Simulation summary

titanium trisulfide (TiS3) in P21/m (species: CuS Tl2S5, start: crystal) was studied in r2SCAN+rVV10, where its energy given off on taking up solid CuS equals 0 eV per formula unit of CuS, its gravimetric CuS uptake in the first step equals 0.0 %, its energy given off on taking up solid Tl2S5 equals 0.17 eV per formula unit of Tl₂S₅ and its gravimetric Tl2S5 uptake in the first step equals 263.4 %.